Computed values

| Compound | System | Method | Remark | Result |
|---|---|---|---|---|
| Si(001) surface with a 2×1 surface unit cell and Cl termination | reaction H(g) + Cl* → HCl(g) (abstraction by a radical) at a surface Si atom, 2.36 nm² surface cell | HSE06-D3(BJ)//r2SCAN+rVV10 with a CCSD(T) cluster correction | r2SCAN+rVV10 missed its lab check on barriers | surface reaction barrier from the adsorbed reactant, E_act 0.52 eV; E_TS relative to separated reactants 0.50 eV; barrier for the back reaction of the adsorbed products 1.04 eV; overall barrier height, largest energy difference between any state and a later, higher one, counting desorption 0.52 eV |
| methyl-terminated amorphous SiO2 with residual OH (2.8 Si-CH3 and 1.4 OH per nm²), a model of SiOCH | reaction O-H* + SiHCl3 → O-SiHCl2* + HCl, 1.45 nm² supercell | ωB97M-V//r2SCAN+rVV10 | r2SCAN+rVV10 missed its lab check on barriers; a higher saddle may lie on the way; one patch of a glass that a learned potential made; the slab may have a lower form | E_TS − E_IS, with the adsorbed state as initial state (IS) 0.97 eV; E_TS relative to the separated reactants 0.43 eV |